Computed values

Ta_3/1T-SnS₂ (monolayer), putative ground state, reactive adsorption included by r2SCAN+rVV10 (remark: it reacts with the surface, and a lower structure may well be missing) → shortest Ta-Ta distance in the cluster 3.13 Å, nearest-neighbour distance to surface S 2.14 Å, Q_Bader of the cluster 5.51 e, total Hirshfeld spin moment of the cluster 0.6 Bohr magnetons, cluster adhesion energy referenced to the unrelaxed gas-phase cluster in its supported shape (positive means bound) 21.97 eV